Calculated properties

rMS-RPBEl predicts that trigonal Ti2C (dititanium carbide) (space group P-3m1, trigonal) has a density of electronic states g(E) within roughly 0.2 eV on either side of the Fermi level of 0.743 states/eV per atom and an average band velocity magnitude at EF of 2.574 10⁵ m/s.
MACE-MPA-0+D3(BJ) (machine-learned potential) gives trigonal Sn3GeS2Se6 (space group P3m1, trigonal) (under biaxial strain of +1.6% in the (0001) plane) a min. optical phonon freq. at Γ (imag. as negative) of 14.92 cm-1.
SevenNet-0 (machine-learned potential) gives orthorhombic Pb2IrO3 (space group Immm, orthorhombic) (remark: without LO-TO splitting) a highest phonon wavenumber at q = 0 (without LO–TO splitting) of 518 cm-1.
r2SCAN predicts that cubic Ba2AlTaO6 (barium aluminum tantalate) (space group Fm-3m, cubic) has an average volume per atom of 13 Å3/atom.